Within hybrid DFT (HSE06), an N vacancy near the interface of a SiO<sub>2</sub> layer on top of Si<sub>3</sub>N<sub>4</sub> (0.3 Å deep in the a-Si<sub>3</sub>N<sub>4</sub> layer measured from interface 2, bonded to 3 Si) (remark: one site in one model; a metastable level; this method missed its lab check; includes rebonding) is found to have an ε<sub>vert</sub>(0→-1) − E<sub>VBM</sub>(a-Si<sub>3</sub>N<sub>4</sub>) of 3.88 eV, an ionic relaxation energy in charge state -1 after a vertical transition from charge state 0 of 1.82 eV, an ε<sub>vert</sub>(-1→0) − E<sub>VBM</sub>(a-Si<sub>3</sub>N<sub>4</sub>) of 0.41 eV, an ionic relaxation energy in charge state 0 after a vertical transition from charge state -1 of 1.65 eV and a mass-weighted distortion ΔQ (0/-1) of 5.6 amu^½ Å.